Computed values

crystal & space group & case & functional & remark & result \\
\hline
Ta3Cr2Mo4 & P-3m1 & +2.25% uniaxial strain along [1-100], other dimensions held & HSE & - & near-Fermi-level density of states (DOS, window half-width ≈ 0.2 eV) 0.479 states/eV per atom; E(ε) − E(0) 8.370 meV/atom; uniaxial stress (+ tensile, − compressive) 7.315 GPa \\
Zr4TiC4 & I4/m & - & AM05 & - & near-Fermi-level density of states (DOS, window half-width ≈ 0.2 eV) 0.301 states/eV per atom \\
SbOI3 & C2/m & - & TASK & - & near-Fermi-level density of states (DOS, window half-width ≈ 0.2 eV) 0.329 states/eV per atom \\
L12 TaCo3 & Pm-3m & +1.5% shear strain between [001] and [110] & MS0 & - & near-Fermi-level density of states (DOS, window half-width ≈ 0.2 eV) 0.535 states/eV per atom; average band velocity magnitude at EF 3.228 10⁵ m/s; E(ε) − E(0) 1.631 meV/atom; shear stress τ 3.008 GPa \\
Ta & Im-3m & +3.38% shear strain between [001] and [110] & GGA-PBEsol & - & near-Fermi-level density of states (DOS, window half-width ≈ 0.2 eV) 1.350 states/eV per atom; average band velocity magnitude at EF 5.968 10⁵ m/s; E(ε) − E(0) 5.222 meV/atom; shear stress τ 2.586 GPa \\
Ta2MoTe6 & C2/m & - & r²SCAN+rVV10 & doubtful & near-Fermi-level density of states (DOS, window half-width ≈ 0.2 eV) 0.281 states/eV per atom \\
CaInSn & P63/mmc & pressure: 2 GPa & OFR2 & - & near-Fermi-level density of states (DOS, window half-width ≈ 0.2 eV) 0.329 states/eV per atom \\
Sc4InSnC2 & P-6m2 & - & GGA-PBEsol & - & near-Fermi-level density of states (DOS, window half-width ≈ 0.2 eV) 0.483 states/eV per atom; shear modulus (VRH average) 61.05 GPa; Young's modulus (Voigt–Reuss–Hill average) 150.9 GPa; elastic modulus C11 190.3 GPa; elastic modulus C12 63.49 GPa; elastic modulus C13 41.62 GPa \\